At the r2SCAN level, monoclinic Sr₅Si₂N₆ (space group No. 15) (at a temperature of 600 K) shows a lattice thermal conductivity (a) of 1.2 W/(m K), a lattice thermal conductivity (b) of 1.0 W/(m K) and a lattice thermal conductivity (c) of 1.0 W/(m K).
At the r2SCAN+U level, trigonal NiGeF₆ (space group No. 163) (at a temperature of 300 K) shows a lattice thermal conductivity of 8.9 W/(m K), an isotopically pure lattice thermal conductivity of 9.0 W/(m K), a lattice thermal conductivity in 100 nm grains of 6.0 W/(m K), a lattice thermal diffusivity of 3.0 mm²/s, an isochoric heat capacity of 2.97 MJ/(m³ K) and a heat capacity weighted anharmonic linewidth percent of frequency of 1.8.
At the r2SCAN level, monoclinic BaAl₄O₇ (space group No. 15) (at a temperature of 600 K) shows a lattice thermal conductivity (a) of 3.0 W/(m K), a lattice thermal conductivity (b) of 3.4 W/(m K) and a lattice thermal conductivity (c) of 5.1 W/(m K).
According to r2SCAN+rVV10, monoclinic AsSeI (space group No. 14) (at a temperature of 600 K) has a lattice thermal conductivity (b) of 0.93 W/(m K).
At the r2SCAN level, Sr2CaIrO6 (space group P21/c) (at 300 K) shows a lattice thermal conductivity (a) of 3.0 W/(m K), a lattice thermal conductivity (b) of 2.8 W/(m K) and a lattice thermal conductivity (c) of 3.2 W/(m K).
According to r2SCAN+U, orthorhombic lithium manganate(V) (space group No. 31) (at a temperature of 600 K) has a lattice thermal conductivity of 6.8 W/(m K), an isotopically pure lattice thermal conductivity of 6.8 W/(m K), a lattice thermal conductivity in 100 nm grains of 5.5 W/(m K), a lattice thermal diffusivity of 1.9 mm²/s, an isochoric heat capacity of 3.64 MJ/(m³ K) and a heat capacity weighted anharmonic linewidth percent of frequency of 4.0.
According to r2SCAN+U, NiNb2O6 (space group Pbcn) (at 300 K) has a lattice thermal conductivity (a) of 5.6 W/(m K), a lattice thermal conductivity (b) of 5.8 W/(m K) and a lattice thermal conductivity (c) of 8.5 W/(m K).
According to r2SCAN+U, NaFeGe2O6 (space group C2/c) (at 600 K) has a lattice thermal conductivity of 2.0 W/(m K), an isotopically pure lattice thermal conductivity of 2.0 W/(m K), a lattice thermal conductivity in 100 nm grains of 1.9 W/(m K), a lattice thermal diffusivity of 0.63 mm²/s, an isochoric heat capacity of 3.21 MJ/(m³ K) and a heat capacity weighted anharmonic linewidth percent of frequency of 6.8.
According to r2SCAN+U, trigonal AgNiIrF₆ (space group No. 163) (at a temperature of 600 K) has a lattice thermal conductivity of 1.1 W/(m K), an isotopically pure lattice thermal conductivity of 1.1 W/(m K), a lattice thermal conductivity in 100 nm grains of 1.1 W/(m K), a lattice thermal diffusivity of 0.40 mm²/s, an isochoric heat capacity of 2.79 MJ/(m³ K) and a heat capacity weighted anharmonic linewidth percent of frequency of 7.3.
According to r2SCAN, hexagonal BaLaSi₄N₇ (space group No. 186) (at a temperature of 600 K) has a lattice thermal conductivity (a) of 2.0 W/(m K), a lattice thermal conductivity (b) of 2.0 W/(m K) and a lattice thermal conductivity (c) of 2.2 W/(m K).
At the r2SCAN+U level, triclinic nickel metavanadate (at a temperature of 600 K) shows a lattice thermal conductivity (a) of 3.3 W/(m K), a lattice thermal conductivity (b) of 3.0 W/(m K) and a lattice thermal conductivity (c) of 3.4 W/(m K).
At the r2SCAN+U level, rhombohedral Sr₆InCr(BO₃)₆ (space group No. 148) (at a temperature of 300 K) shows a lattice thermal conductivity (a) of 2.6 W/(m K), a lattice thermal conductivity (b) of 2.6 W/(m K) and a lattice thermal conductivity (c) of 3.1 W/(m K).
At the r2SCAN level, monoclinic BaUO₂(PO₄)F (space group No. 14) (at a temperature of 300 K) shows a lattice thermal conductivity (a) of 1.0 W/(m K), a lattice thermal conductivity (b) of 1.0 W/(m K) and a lattice thermal conductivity (c) of 0.62 W/(m K).
According to r2SCAN, orthorhombic Sr₂Mn₂O₄Se (space group No. 62) (at a temperature of 300 K) has a lattice thermal conductivity (a) of 3.9 W/(m K), a lattice thermal conductivity (b) of 3.2 W/(m K) and a lattice thermal conductivity (c) of 2.4 W/(m K).
At the r2SCAN level, orthorhombic ZnInCrSe₄ (space group No. 74) (at a temperature of 300 K) shows a lattice thermal conductivity (a) of 5.0 W/(m K), a lattice thermal conductivity (b) of 4.3 W/(m K) and a lattice thermal conductivity (c) of 4.6 W/(m K).
According to r2SCAN, orthorhombic barium zincate (space group No. 63) (at a temperature of 600 K) has a lattice thermal conductivity of 2.4 W/(m K), an isotopically pure lattice thermal conductivity of 2.4 W/(m K), a lattice thermal conductivity in 100 nm grains of 1.9 W/(m K), a lattice thermal diffusivity of 0.92 mm²/s, an isochoric heat capacity of 2.57 MJ/(m³ K) and a heat capacity weighted anharmonic linewidth percent of frequency of 7.5.